Simulation summary

At the HSE06 + spin-orbit coupling level, substitutional Sn on Si site 1 (1 Ge and 3 Si neighbors) in layer 2 of the a-Ti0.50(Si,Ge)0.50/Si0.5Ge0.5 interface (sample 13) shows a segregation energy ΔE_seg vs. bulk of 0.106 eV and a change in electron Schottky barrier height of -0.005 eV.